compound & system & theory & remark & result \\
\hline
O vacancy near the monoclinic-HfO$_2$(001)/amorphous-SiO$_2$ interface & 6.0 Å into the amorphous SiO2 from interface 1, total charge 0, reaction: Si-Si + H2 → Si-H + H-Si & r2SCAN + transition-state theory with a kT/h prefactor & one path at one site in one model; an end point may not be fully relaxed; the path dips below its start; the reactants have a lower arrangement; not checked against measurements & log10 of the forward rate constant (s⁻¹) from the ZPE-corrected barrier at 125 °C -18.1; log10 of the forward rate constant (s⁻¹) from the ZPE-corrected barrier at 400 °C -5.2 \\
gas-phase dissociation WF5(OtBu) → WF5 + OtBu & - & ωB97M-V//ωB97X-D3(BJ) & not checked against measurements & energy required to break the bond at T = 0 K 3.95 eV \\